{"compound": "Nb2S", "space_group": "P4/nmm, No. 129", "method": "HSE12s", "calculated E_g [eV]": 0.00}
{"compound": "SrCaTe2", "space_group": "R-3m, No. 166", "method": "HSE", "calculated E_g [eV]": 2.39}
{"compound": "TaPtSe3Te", "space_group": "Cm, No. 8", "system": "-3.6% biaxial strain in the (100) plane, other dimensions held", "method": "r2SCAN+D3(BJ)", "calculated E_g [eV]": 0.00}
{"compound": "Pt2CoAl", "space_group": "P4/mmm, No. 123", "method": "HSE", "calculated E_g [eV]": 0.00}
{"compound": "SnGe7C4", "space_group": "C2, No. 5", "method": "HSE", "calculated E_g [eV]": 0.00}
{"compound": "CaPdCu4", "space_group": "F-43m", "system": "on the lattice of CaPdAg4", "method": "HSE", "calculated E_g [eV]": 0.00}
{"compound": "CaLa2YRu", "space_group": "P4/mmm, No. 123", "method": "HISS+SOC", "calculated E_g [eV]": 0.00}
{"compound": "TaNbGe", "space_group": "I4mm, No. 107", "system": "on the lattice of TaNbSn", "method": "HSE", "calculated E_g [eV]": 0.00}
{"compound": "AgHg2BSe4", "space_group": "I-4, No. 82", "system": "+1.6% biaxial strain in the (001) plane, other dimensions held", "method": "HSE", "calculated E_g [eV]": 0.56}
{"compound": "zinc sulfide (ZnS)", "space_group": "P6_3mc, No. 186", "system": "at 10 GPa", "method": "OFR2", "calculated E_g [eV]": 2.69, "observed": "ZnS (zinc blende, F-43m) at ambient pressure: band gap = 3.7 eV"}
{"compound": "YInO2S", "space_group": "P4mm, No. 99", "method": "WC", "calculated E_g [eV]": 1.89}
{"compound": "strontium aluminum tantalate (Sr2AlTaO6)", "space_group": "C2/m, No. 12", "method": "HSE", "calculated E_g [eV]": 5.27}
{"compound": "ZnGa2SiN4", "space_group": "I-42m, No. 121", "system": "on the lattice of ZnGa2GeN4", "method": "r²SCAN", "calculated E_g [eV]": 2.64}
{"compound": "Ca6MgCd3InGa", "space_group": "I4mm, No. 107", "method": "HSE", "calculated E_g [eV]": 0.00}
{"compound": "MgPb2SnSeS3", "space_group": "Pm, No. 6", "method": "HSE", "calculated E_g [eV]": 0.53}
{"compound": "ZnSeF", "space_group": "C2", "system": "+2.4% biaxial strain in the (001) plane", "method": "DD-RSH-CAM", "calculated E_g [eV]": 3.88}
{"compound": "MnNi5", "space_group": "Cmmm, No. 65", "system": "on the lattice of TaNi5", "method": "HSE", "calculated E_g [eV]": 0.00}
{"compound": "Cs2Ca2Br5Cl", "space_group": "Amm2, No. 38", "method": "evGW0@r2SCAN", "calculated E_g [eV]": 7.39}
{"compound": "B2 YZn", "system": "at 1 GPa", "method": "LDA", "calculated E_g [eV]": 0.00, "observed": "YZn (Pm-3m) at ambient pressure: band gap = 0 eV (a metal, no gap)"}
{"compound": "CaCuO2", "space_group": "C2/m, No. 12", "system": "on the lattice of CaAuO2", "method": "WC", "calculated E_g [eV]": 0.36, "observed": "unstrained CaCuO2 (P4/mmm): band gap = 1.5 eV"}
{"compound": "NbNiAl2", "space_group": "Pmmn, No. 59", "method": "HSE", "calculated E_g [eV]": 0.00}
{"compound": "tungsten trioxide (WO3)", "space_group": "P2_1/c, No. 14", "system": "+1.2% shear strain between [001] and [010]", "method": "M06-SX", "calculated E_g [eV]": 3.72, "observed": "unstrained WO3 (monoclinic, P21/c): band gap = 2.8 eV"}
{"compound": "MgCd4S2Se3", "space_group": "Imm2, No. 44", "system": "-3% biaxial strain in the (001) plane", "method": "HSE", "calculated E_g [eV]": 1.91}
{"compound": "AgBS2", "space_group": "I-42d, No. 122", "system": "-3% biaxial strain in the (001) plane", "method": "M06-HF", "calculated E_g [eV]": 7.97}
{"compound": "InGaBi2", "space_group": "P-4m2, No. 115", "method": "LDA", "calculated E_g [eV]": 0.00}
{"compound": "Ga4PNSb2", "space_group": "Pmm2, No. 25", "method": "r²SCAN", "calculated E_g [eV]": 0.00}
{"compound": "BaBiAs", "space_group": "P2_1/m, No. 11", "method": "HISS", "calculated E_g [eV]": 0.00}
{"compound": "Ga5Al3N7P", "space_group": "P3m1, No. 156", "method": "mBEEF", "calculated E_g [eV]": 0.00}
{"compound": "tin monoxide (SnO)", "space_group": "Pmn2_1, No. 31", "system": "+1.5% shear strain between [100] and [010]", "method": "HISS", "calculated E_g [eV]": 2.39, "observed": "unstrained SnO (P4/nmm): band gap = 0.7 eV"}
{"compound": "Hf3VO8", "space_group": "Immm, No. 71", "method": "HSE", "calculated E_g [eV]": 2.61}
{"compound": "Ge7C", "space_group": "Amm2, No. 38", "system": "-0.8% biaxial strain in the (001) plane", "method": "HSE", "calculated E_g [eV]": 0.00}
{"compound": "cubic indium nitride", "system": "+1.6% biaxial strain in the (001) plane, other dimensions held", "method": "r²SCAN", "calculated E_g [eV]": 0.00, "observed": "unstrained InN (zincblende, F-43m): band gap = 0.61 eV (direct)"}